Calculated properties

Formula  Symmetry  System  Functional  Energy of formation [eV/atom]
BaCaZnSe3  P1  P1 order with 67% unlike pairs  r2SCAN  -1.74
TaCo₂Al₃  P4/mmm, No. 123  -  r2SCAN  -0.47